At the r²SCAN+U level, CuMgMn<sub>4</sub>O<sub>8</sub> (space group P1, triclinic) shows a modulus of rigidity of 53.2 GPa, a modulus of elasticity of 143 GPa, a negative ratio of transverse to axial strain of 0.35, a ρ<sub>calc</sub> of 4.78 g/cc, a bulk modulus under hydrostatic loading of 156 GPa and a universal anisotropy index A^U of 1.5.